Crystal & Case & Functional & Remark & Result \\
\hline
Ir(CH$_2$CHCH)* → Ir* + CH$_2$CHCH* on the Ir(111) surface & - & optB88-vdW//rev-vdW-DF2 & this method puts whole depositions too far uphill & reaction energy (each species adsorbed separately) 0.22 eV \\
clean Si(001)-2×1 with rebonded SB steps & reaction SiHCl(g) → SiHCl* (addition to dangling bonds; the Si atom bridges the two sites) at the two atoms of the upper terrace's last dimer (bare Si and bare Si), 4.73 nm² cell & HSE06-D3(BJ)//r2SCAN+rVV10 & not checked against measurements; the steps were kept buckled, though a level form with spins is lower in some methods & reaction energy (from the separated reactants to the product) -3.23 eV \\